DFT results

Formula; Symmetry; Theory; Remark; Formation energy from the elements [eV/atom]
Mg5Y; Cmmm, #65; MACE-MPA-0 (machine-learned potential); -; -0.05
IrMn; P4/mmm; rMS-RPBEl; -; -0.30
Cd4ZnSeTe4; I-4m2, #119; DFT-PBEsol; -; -0.41
ZrNbNi2Si4; P4mm, #99; DFT-r2SCAN; -; -0.62
CaB2O3F2; P31m, #157; DFT-r2SCAN; -; -3.16
Zn2PbTe4; I-42m, #121; DFT-r2SCAN; -; -0.33
CaTa7O9; P4/mmm, #123; MACE-MPA-0 (machine-learned potential); -; -2.32
Ir2PtNi; Pmm2, #25; MS-PBEl; doubtful: it includes the strain energy of another functional's geometry; 0.00
TaNbNiAl5; Pmm2, #25; MACE-MPA-0 (machine-learned potential); -; -0.35
Tl2Al2Se3S; Pm, #6; DFT-r2SCAN; -; -0.88
Pb2Hg2SSe3; P3m1, #156; DFT-PBEsol; -; -0.21
Cu3Bi; P63/mmc, #194; OFR2; doubtful: it includes the strain energy of another functional's geometry; 0.18
Pd2AuCuSn4; P-3m1, #164; DFT (LDA); doubtful: it includes the strain energy of another functional's geometry; -0.35
WTlCl6; F-43m, #216; DFT-r2SCAN; -; -1.09
NbIr2Al; Fm-3m, #225; DFT-HSE06; -; -0.66
CsNa2SbSe4; I-42m, #121; DFT (LDA); -; -0.76
ZrTiPd2Si2; P-4m2, #115; rSCAN; -; -0.75
LaZnGa; Imma, #74; DFT-r2SCAN; -; -0.53
PbZnTe2; P3m1, #156; DFT-PBEsol; -; -0.23
GaBAs2; Aem2, #39; r2SCAN+rVV10; -; 0.26
WPdTe3Se; P3m1, #156; AM05; doubtful: it includes the strain energy of another functional's geometry; -0.01
Rh8Cu; I4/mmm, #139; DFT-HSE06; -; 0.07
ScZnAlSn; Pmmm, #47; OFR2; -; -0.36
Ag2In5; C2/m, #12; OFR2; doubtful: it includes the strain energy of another functional's geometry; 0.02